Computed values

Within r²SCAN, Va_Hg (q = 0) (site 1 of 2) in cadmium mercury zinc telluride (CdHg2Zn2Te5) (Cm) (30-atom cell, from the pure elements) (remark: doubtful: it includes the strain energy of another functional's geometry) is found to have an E_f of 1.30 eV. Pd_Al (q = 0) (12-fold site) in Ca-Pd-Al compound CaPd4Al6 (P-6m2) (33-atom cell, from the pure elements) was studied in r²SCAN, where its E_f equals 0.48 eV. In_Pd (q = 0) in Pd-In compound PdIn2 (I4/mcm) (24-atom cell, Pd-rich) was studied in GGA-PBEsol, where its E_f equals 2.40 eV. Va_Rb (q = 0) (site 3 of 3) in rubidium bismuth fluoride (Rb3BiF6) (R3) (30-atom cell, from the pure elements) was studied in GAM (remark: doubtful: it includes the strain energy of another functional's geometry), where its E_f equals 4.55 eV. Within GGA-PBEsol, a neutral Ru interstitial in LaRuSn (C2/m) (36-atom cell, from the pure elements) is found to have an E_f of 1.97 eV. Within LAK, Ge_i (q = 0) in Si3CGe2 (Cm) (36-atom cell, from the pure elements) (remark: doubtful: it includes the strain energy of another functional's geometry) is found to have an E_f of 4.16 eV. Within rev-vdW-DF2, Va_La (q = 0) in La-Pd-Ir-Sn compound La2Pd3IrSn4 (P-4m2) (30-atom cell, from the pure elements) (remark: doubtful: it includes the strain energy of another functional's geometry) is found to have an E_f of 3.83 eV. Within PET-OMat-S (machine-learned potential), Va_Co (q = 0) in Rh-Co-Al compound RhCo2Al4 (R-3m) (28-atom cell, from the pure elements) is found to have an E_f of 0.85 eV. Within HSE06, Va_C (q = 0) (next to 3 Si and 1 Sn) in SnSi6C2Ge5 (P1) (28-atom cell, from the pure elements) (remark: doubtful: it includes the strain energy of another functional's geometry) is found to have an E_f of -0.43 eV. Within GGA-PBEsol, N_C (q = 0) (site 1 of 2) in Zr5C4N (Immm) (30-atom cell, from the pure elements) is found to have an E_f of -2.14 eV. Within rVV10, Hf_i (q = 0) in HfSeTe (C2/m) (36-atom cell, from the pure elements) is found to have an E_f of -0.29 eV. Within GAM, Ta_Mo (q = 0) in Ta-Mo compound Ta7Mo (R-3m) (32-atom cell, Mo-rich) (remark: doubtful: it includes the strain energy of another functional's geometry) is found to have an E_f of 0.36 eV. Va_Te (q = 0) (4-fold site) in cesium lanthanum cadmium telluride (CsLaCdTe3) (Cmcm) (36-atom cell, from the pure elements) was studied in WC (remark: doubtful: it includes the strain energy of another functional's geometry), where its E_f equals 2.70 eV. A neutral Al vacancy (site 1 of 3) in MoRu4Al3 (P4/mmm) (32-atom cell, from the pure elements) was studied in OFR2 (remark: doubtful: it includes the strain energy of another functional's geometry), where its E_f equals 4.07 eV. Within GGA-PBEsol, Va_Rh (q = 0) (site 3 of 3) in W-Ir-Rh compound WIrRh2 (Amm2) (32-atom cell, from the pure elements) is found to have an E_f of 2.54 eV. Within r²SCAN, a neutral Ga-on-In antisite (site 1 of 4) in In4GaAs5 (Cm) (30-atom cell, from the pure elements) is found to have an E_f of -0.06 eV. Within r²SCAN+D3(BJ), Bi_Li (q = 0) (site 2 of 2) in lithium silver bismuth chloride (Li2AgBiCl6) (R3) (30-atom cell, from the pure elements) (remark: doubtful: it includes the strain energy of another functional's geometry) is found to have an E_f of 3.71 eV. Pd_V (q = 0) in V-Pd compound V3Pd4 (P6/mmm) (28-atom cell, Pd-rich) was studied in r²SCAN+SOC (remark: doubtful: it includes the strain energy of another functional's geometry), where its E_f equals -0.11 eV. Within HSE06+D3(BJ), Sb_As (q = 0) in Sb3AsTe3 (C2/m) (42-atom cell, from the pure elements) (remark: doubtful: it includes the strain energy of another functional's geometry) is found to have an E_f of -0.50 eV. Within HSE06, Va_P (q = 0) (site 3 of 4) in CdAl4P4Se (R3m) (40-atom cell, from the pure elements) (remark: doubtful: it includes the strain energy of another functional's geometry) is found to have an E_f of 4.50 eV. Within LDA, Zn_i (q = 0) in Hg3Zn3Se4Te2 (Cm) (36-atom cell, from the pure elements) (remark: doubtful: it includes the strain energy of another functional's geometry) is found to have an E_f of 0.44 eV. Within HSE06, Sn_Zn (q = 0) in Rh-Zn-Sn compound Rh2ZnSn4 (R-3m) (28-atom cell, from the pure elements) (remark: doubtful: it includes the strain energy of another functional's geometry) is found to have an E_f of 0.11 eV. Within r²SCAN, a neutral Au-on-Al antisite in Au2Al (I41/amd) (30-atom cell, Au-rich) is found to have an E_f of 0.25 eV. A neutral Nb vacancy (site 1 of 4) in TaNb7P8 (Cmm2) (32-atom cell, from the pure elements) was studied in r²SCAN-L (remark: doubtful: it includes the strain energy of another functional's geometry), where its E_f equals 4.33 eV. Within optB86b-vdW, Al_Nb (q = 0) in Nb-Mn-Fe-Al compound NbMnFeAl (F-43m) (32-atom cell, from the pure elements) (remark: doubtful: it includes the strain energy of another functional's geometry) is found to have an E_f of 0.21 eV. Va_Br (q = 0) (site 4 of 7) in cesium bismuth bromide (CsBi2Br7) (P-1) (40-atom cell, from the pure elements) was studied in r²SCAN+rVV10 (remark: doubtful: it includes the strain energy of another functional's geometry), where its E_f equals 2.79 eV. A neutral B vacancy (8-fold site) in ScRh3B4 (P63/m) (32-atom cell, from the pure elements) was studied in PET-OMAD-S (machine-learned potential), where its E_f equals 1.15 eV. Va_Al (q = 0) (4-fold site) in La-Pd-Ga-Al compound La2Pd4GaAl3 (C222) (30-atom cell, from the pure elements) was studied in PET-MAD-S 1.6 (machine-learned potential) (remark: doubtful: it relaxed to a cell whose proportions differ from the given one's by over 8%), where its E_f equals 1.78 eV. Within SevenNet-l3i5 (machine-learned potential), P_i (q = 0) in Ga3P2As (Pmn2_1) (24-atom cell, from the pure elements) is found to have an E_f of 2.49 eV. Va_Ge (q = 0) in strontium cobalt ruthenium germanide (SrCoRuGe2) (I-4m2) (25-atom cell, from the pure elements) was studied in HSE06 (remark: doubtful: it includes the strain energy of another functional's geometry), where its E_f equals 3.50 eV. O_i (q = 0) in argyrodite Li6PO5Br (52-atom cell, from the pure elements) was studied in r²SCAN (remark: doubtful: the run may have ended in a false, metastable or unconverged electronic or spin state), where its E_f equals 4.75 eV. Within PET-OMat-S (machine-learned potential), a neutral Si vacancy (next to 4 Si, 2 Ta and 2 Ti) in ZrTiTa2Si8 (Amm2) (36-atom cell, from the pure elements) is found to have an E_f of 0.86 eV.